First-principles data

interstitial hydrogen in low-density amorphous InGaZnO$_4$ (5.24 g/cm³), 168-atom supercell, sample 2 / HSE06 (relaxed in HSE06) + transition-state theory with r2SCAN prefactors (remark: a learned potential made the glass; the activation energy is too high, to judge by measurements) / log10 of the defect's diffusivity in cm²/s (charge +1, at 100 °C): -16.0 / log10 of the defect's diffusivity in cm²/s (charge +1, at 200 °C): -13.2 / log10 of the defect's diffusivity in cm²/s (charge +1, at 300 °C): -11.3 / log10 of the defect's diffusivity in cm²/s (charge +1, at 400 °C): -10.0